a regular Si-Si bond with added O near the interface of SiO2 on Si(001), 0.2 Å into the amorphous SiO2 from interface 2 | r2SCAN (remark: one site in one model; shallow levels aren't counted) | charge state of lowest formation energy over the whole Si band gap 0.00 e